Task: estimate the DFT-PBEsol result for Ir3PtRh4 [R-3m].
Answer: bulk modulus K 331 GPa

Task: estimate the DFT-PBEsol result for Ti4Si3Pd [P4/mmm].
Answer: bulk modulus K 161 GPa